With MACE-MPA-0 (machine-learned potential), we obtain for indium substituting for gallium (4-fold site) in AlCa$_2$Ga$_3$Ir$_4$ in P$\bar{4}$m2, No. 115 (1-in-12 replacement) a ΔE$_{sub}$ of 0.87 eV.
Calculations on boron substituting for carbon (site 2 of 7) in C$_7$Hf$_5$NbTi in Cm, No. 8 (1-in-21 replacement) with DFT-PBEsol yield a ΔE$_{sub}$ of 0.80 eV.
Calculations on Si substituting for Al in Ti7Al in Fm-3m (1 in 4) with DFT (LDA) (remark: doubtful: it includes the strain energy of another functional's geometry) yield a ΔE$_{sub}$ of -0.92 eV.
Calculations on Sb substituting for Pd in PdIn in Pm-3m (1 in 16) with PET-OMat-S (machine-learned potential) yield a ΔE$_{sub}$ of 2.31 eV.
With BEEF-vdW, we obtain for lithium substituting for platinum in AlCuPt$_2$ in P4/mmm, No. 123 (1-in-16 replacement) (remark: doubtful: it includes the strain energy of another functional's geometry) a ΔE$_{sub}$ of 0.51 eV.
Calculations on mercury substituting for aluminum (site 2 of 6) in AgAl$_6$Cu$_3$ in P3m1, No. 156 (1-in-18 replacement) with DFT-r2SCAN yield a ΔE$_{sub}$ of 0.44 eV.
Calculations on Sr substituting for Ca in CaPd3Au2 in P6/mmm (1 in 6) with r2SCAN+SOC (remark: doubtful: it includes the strain energy of another functional's geometry) yield a ΔE$_{sub}$ of -0.20 eV.
With r2SCAN+rVV10, we obtain for bismuth substituting for tin in a sheet of NiS$_3$SnTi (1-in-6 replacement) a ΔE$_{sub}$ of 0.06 eV.